Calculated properties

Crystal, Symmetry, Case, Theory, Result
orthorhombic La₂RhZn₃, Pmm2, -, r²SCAN, lattice parameter along the a axis 3.951 Å; cell length b 4.495 Å; c-axis lattice parameter 7.607 Å
tetragonal Al₅Ni₃Ru₃Ta, P4mm, "Fe substituting for Ru (next to 8 Al, 1 Ni and 5 Ru), 1 in 12", GGA-PBEsol, lattice parameter along the a axis 2.988 Å; c-axis lattice parameter 17.31 Å; average distance from the dopant site to its 14 nearest neighbors 2.701 Å; change in average atomic volume -0.637 %
tetragonal MoO₅V, P4/n, "Lu substituting for Mo, 1 in 4", GGA-PBEsol, lattice parameter along the a axis 6.653 Å; c-axis lattice parameter 4.373 Å; average distance from the dopant site to its 4 nearest neighbors 2.061 Å; change in average atomic volume 0.921 %
orthorhombic Al₅NiPt₄, Cmmm, -, r²SCAN, lattice parameter along the a axis 4.230 Å; cell length b 21.16 Å; c-axis lattice parameter 3.112 Å; calculated density 11.61 g/cm3; average nearest-neighbor distance 2.582 Å; mean Al–neighbor distance (14 nearest neighbors) 2.801 Å
TiVAl2, P4/mmm, "Nb substituting for Ti, 1 in 9", r²SCAN, lattice parameter along the a axis 2.731 Å; c-axis lattice parameter 8.079 Å; average distance from the dopant site to its 12 nearest neighbors 2.817 Å; change in average atomic volume 0.263 %
monoclinic CoGe₂IrV₂, Pm, "W substituting for vanadium (site 2 of 8), 1 in 16", r²SCAN, lattice parameter along the a axis 6.940 Å; cell length b 3.985 Å; c-axis lattice parameter 13.24 Å; average distance from the dopant site to its 10 nearest neighbors 2.724 Å; change in average atomic volume 0.461 %
rhombohedral Ba₂LaO₆Ta, R3̄, -, HSE, lattice parameter along the a axis 6.141 Å; c-axis lattice parameter 14.79 Å
Sr2Cu4GeP3, P-4m2, -, r²SCAN, lattice parameter along the a axis 4.136 Å; c-axis lattice parameter 9.986 Å